Calculated properties

compound & space group & system & functional & remark & result \\
\hline
polar orthorhombic (Pca21) Hf0.5Zr0.5O2 with La on 6.25% of the cation sites, Ce on 3.12% of the cation sites and compensating vacancies on 1.56% of the O sites & - & stress-free, one quasi-random Zr15Hf14La2CeO63 cell, single domain, axis 1 the long one and 3 along the polarization as counted from fluorite & HSE & not checked against measurements & stiffness coefficient C44 85 GPa; stiffness coefficient C55 68 GPa; stiffness coefficient C66 105 GPa \\
wurtzite CdS & P63mc & interstitial O & r2SCAN+rVV10 with HSE06 band edges & a lower state may be missing; a charge may not be stable & lower end of the stable charge-state range -2 e \\
bare Cu(100) & - & ordered monolayer of the phosphonic acid C18H39O3P (R-PO(OH)2 → RPO3H* + ½ H2, R = octadecyl) & optB88-vdW on rev-vdW-DF2 geometries & this kind of calculation missed its lab check; at one density or more, a proton has passed between the heads, so the equation gives their average form & energetically most favorable coverage on a per-molecule basis (out of 3.94, 4.51 and 5.26) 4.51 molecules/nm² \\
N substituting for one Mo atom at a depth of 1.2 Å in Si-terminated hexagonal MoSi2(10-11) & - & N does not stay on-site when relaxed & RPBE on rescaled rev-vdW-DF2 geometries & the same calculation in rev-vdW-DF2 missed its lab check on pure metals & substitution energy of N for Mo (N referenced to gas-phase NH3 minus 3/2 H2, Mo to solid Mo) 2.10 eV; energy change on moving the impurity to this site from an equivalent site 4.6 Å below the surface -2.70 eV \\
amorphous Al2O3 with 7.2 OH per nm² & - & reaction O-H* + Ru(cymene)(chd) → O-Ru(cymene)(chd·H)* (Ru(cymene)(chd) = (1,3-cyclohexadiene)(p-cymene)ruthenium), 1.11 nm² cell, gas at 10 Pa & transition-state theory on optB88-vdW//r2SCAN+rVV10 & r2SCAN+rVV10 missed its lab check on sticking probabilities; a lower path may exist; crowded by its periodic images; includes a surface proton's move; one patch of a glass that a learned potential made; the product can fall back, so it assumes a further step that takes 1 s; the saddle may be that of another motion; the slab has a lower form & log10 of the site-normalised net rate (s⁻¹) at 150 °C, parallel reactions not considered -9.2; log10 of the site-normalised net rate (s⁻¹) at 250 °C, parallel reactions not considered -8.9; log10 of the site-normalised net rate (s⁻¹) at 350 °C, parallel reactions not considered -10.1; log10 of the site-normalised net rate (s⁻¹) at 450 °C, parallel reactions not considered -10.9 \\
dehydrated amorphous SiO2 with strained, exposed Si sites and 1.4 free OH/nm² & - & Hf atom (bonded to 3 N and 5 C, and to O of the surface) of intact adsorbed HfCp(NMe2)3, adsorbate coverage of 0.69 per nm² & HSE06 ΔSCF on r2SCAN+rVV10 geometries & not checked against measurements; one small patch, and a learned potential made the glass; the surface is metastable, as it has a lower form; partly dissociated, with a bond stretched by over 18%; less sure for a transition metal in a compound & ΔBE(Hf 4f7/2) relative to Hf bonded to 3 N and 5 C in HfCp(NMe2)3(g) 2.02 eV \\
gaseous SnH(CH3)3 & - & - & ωB97X-D3(BJ) & - & electric dipole magnitude 0.63 D \\
pristine Mo(110) & - & O atom (bonded to 3 Mo of the surface) of reacted CO2 (split into O (on Mo) and CO (on Mo)), adsorbate coverage of 0.89 per nm² & r2SCAN ΔSCF on r2SCAN+rVV10 geometries & other products may be lower & O 1s core-level binding energy relative to EF (calibrated against one experimental peak) 530.27 eV \\
the gas-phase dissociation ZnCl2(SMe2)⁺ (in loosely held pieces) → ZnCl2⁺ + Me2S & - & - & ωB97M-V//ωB97X-D3(BJ) & not checked against measurements & energy change on dissociation at 0 K 3.53 eV \\
a-In–Ga–Zn–O with cation ratio In:Ga:Zn = 4:1:1 & - & O atom (bonded to 3 In and 1 Zn; 2.35 Å from the defect) at interstitial H (charge +1; as a hydroxyl; nearest metals In at 2.4 Å, In at 2.6 Å, In at 2.7 Å, Zn at 2.7 Å and In at 3.1 Å) & r²SCAN & such values missed their lab check; a learned potential made the glass & ¹⁷O C_Q 2.52 MHz; electric field gradient asymmetry parameter 0.54 \\
dissociative ionization of gaseous SnCl3(NSi2H6) by electron impact to give SnCl3, rearranged NSi2H6⁺ and 2 outgoing electrons & - & - & PBE0-D3(BJ)//ωB97X-D3(BJ) & not checked against measurements & thermochemical reaction threshold ΔE(0 K) 9.02 eV \\
clean amorphous InGaZnO4 surface & - & C atom (in C6H18N3Si; bonded to 3 H and N; C-N 1.48 Å) of reacted SiH(NMe2)3 (split into C6H18N3Si (on O and Zn) and H (on Ga)), adsorbate coverage of 0.86 per nm² & PBEsol ΔSCF on r2SCAN+rVV10 geometries & its lab check passed, but had no case like this; one small patch, and a learned potential made the glass; other products may be lower & BE(C 1s) relative to E_vac of the surface prior to adsorption (single-line experimental calibration) 291.72 eV \\